DFT results

Task: estimate the the study of a defect (r2SCAN+rVV10, against HSE06's band edges) result for interstitial H in trigonal As4SbSiTe3 [No. 147].
Answer: defect formation energy for a midgap Fermi level, minimized over the allowed atomic chemical potentials 1.03 eV

Q: What does r2SCAN give for the (110) surface of Ag2BeSnS4 [I-42m]?
A: The surface energy σ is 0.45 J m-2.